Computed values

When P<sub>As</sub> in Ni<sub>7</sub>GaAs<sub>2</sub> (I4/mmm, #139) (1 in 10) is calculated with DFT-LDA (remark: doubtful: it includes the strain energy of another functional's geometry), the energy of substitution is -1.09 eV.
We ran DFT-LDA on Mg<sub>Ga</sub> (site 1 of 4) in Ga<sub>2</sub>AlAsSb<sub>2</sub> (Pm, #6) (1 in 8) (remark: doubtful: it includes the strain energy of another functional's geometry) and found that its energy of substitution is 0.57 eV.
We ran r2SCAN meta-GGA on Ga<sub>Mn</sub> in orthorhombic MnAl<sub>6</sub> (1 in 4) and found that its energy of substitution is 2.22 eV.
We ran HSE06 hybrid DFT on Ga substituting for Al in Ta2MoAlN2 (P4/nmm) (1 in 8) and found that its energy of substitution is 0.40 eV.
When Cu substituting for Ta (site 2 of 2) in TaIr (Pmma) (1 in 12) is calculated with SG4 (remark: doubtful: it includes the strain energy of another functional's geometry), the energy of substitution is 1.18 eV.
We ran TM on Ta<sub>Nb</sub> in Nb<sub>3</sub>Ru (Pm-3n, #223) (1 in 24) (remark: doubtful: it includes the strain energy of another functional's geometry) and found that its energy of substitution is -0.08 eV.
We ran optB88-vdW on Sb<sub>Sn</sub> (site 2 of 2) in ZrTaSn<sub>2</sub>S<sub>8</sub> (P2/m, #10) (1 in 4) (remark: doubtful: it includes the strain energy of another functional's geometry) and found that its energy of substitution is 0.97 eV.
We ran DFT-LDA on Hg<sub>Cd</sub> in Rb<sub>2</sub>CaCdF<sub>6</sub> (Fm-3m, #225) (1 in 4) (remark: doubtful: it includes the strain energy of another functional's geometry) and found that its energy of substitution is 2.37 eV.
When Au substituting for Mg in wolframite-type MgMoO4 (P2/c) (1 in 4) is calculated with LAK (remark: doubtful: it includes the strain energy of another functional's geometry), the energy of substitution is 7.85 eV.
We ran r2SCAN meta-GGA on Hf<sub>Mo</sub> (site 3 of 4) in W<sub>2</sub>Mo<sub>7</sub>Pt<sub>3</sub> (Pm, #6) (1 in 14) and found that its energy of substitution is -0.53 eV.
When Cl<sub>S</sub> (next to 2 Cu and 1 V) in RbCu<sub>2</sub>VS<sub>4</sub> (Ama2, #40) (1 in 16) is calculated with MACE-MPA-0 (machine-learned potential), the energy of substitution is -0.22 eV.
We ran r2SCAN+rVV10 on N<sub>O</sub> in Ra<sub>2</sub>ScPtO<sub>6</sub> (Fm-3m, #225) (1 in 24) and found that its energy of substitution is 4.17 eV.